1. ZrPd2Si2 (I4/mmm): LDA density of states within about 0.2 eV of the Fermi energy 0.534 states/eV per atom
2. B2 YRh (Pm-3m): r²SCAN (remark: doubtful) density of states within about 0.2 eV of the Fermi energy 0.329 states/eV per atom, average electron speed at the Fermi level 3.950 10⁵ m/s
3. Li2AuSn (F-43m), P = 8 GPa: PBEsol density of states within about 0.2 eV of the Fermi energy 0.228 states/eV per atom, average electron speed at the Fermi level 11.21 10⁵ m/s, arithmetic mean of the Voigt and Reuss shear moduli 33.31 GPa, Hill Young's modulus EH 90.29 GPa, elastic modulus C11 120.1 GPa, elastic modulus C12 95.93 GPa
4. LuTl3 (Pm-3m): PW91 (remark: doubtful) density of states within about 0.2 eV of the Fermi energy 0.500 states/eV per atom, average electron speed at the Fermi level 6.871 10⁵ m/s
5. Mo3ZrN4 (P-6m2): optB88-vdW density of states within about 0.2 eV of the Fermi energy 0.481 states/eV per atom
6. LiMg2P2 (I4/mmm): PBE density of states within about 0.2 eV of the Fermi energy 0.377 states/eV per atom
7. Pt7Sb (Fm-3m): PBEsol density of states within about 0.2 eV of the Fermi energy 1.089 states/eV per atom
8. RhPtTi2 (P4/mmm), using the RhPtAl2 cell parameters: PBE density of states within about 0.2 eV of the Fermi energy 1.313 states/eV per atom, average electron speed at the Fermi level 3.380 10⁵ m/s